| Compound | System | Functional | Remark | Result |
|---|---|---|---|---|
| α-cristobalite SiO2(101) surface with 4.9 single silanol groups per nm² | loss peak (mostly the O-H stretch of weakly hydrogen-bonded OH bonded to Si) in the infrared difference spectrum (after less before, reacting groups only, field normal to the surface, 20 cm-1 line width) of the step O-SiH2I* + H2O → O-SiH2(OH)* + HI (earlier: SiH2I2 binds at O-H and loses I as HI), cell area 1.6 nm² | r2SCAN+rVV10 | such values missed their lab check in r2SCAN+rVV10; the product may have lower forms | harmonic frequency 3694 1/cm |
| otherwise H-passivated (110) surface of Si | band of the Si-H stretch of SiH bonded to three Si (one mode per cell) at the reacting site after the step Si2H6(g) → SiH3* + SiH3* (at two bonded surface atoms (bare Si and bare Ge)), cell area 1.3 nm² | GGA-PBEsol | the product may have lower forms | harmonic frequency 2097 1/cm |
| β-Si3N4(0001) with NH2 and NH coverages of 6.0 and 6.0 nm⁻² | band of the bend of NH bonded to two Si (mixed with the antisymmetric Si-N stretch of NH bonded to two Si; the higher in wavenumber of 2 such; 2 modes per cell) at the reacting site after the step Mo(CO)6 → Mo(CO)5* + CO, cell area 1.5 nm² | r2SCAN+rVV10 | such values missed their lab check in r2SCAN+rVV10; the product may have lower forms | intensity-weighted centroid of the harmonic frequencies 1174 1/cm; harmonic frequency with H replaced by D 1029 1/cm |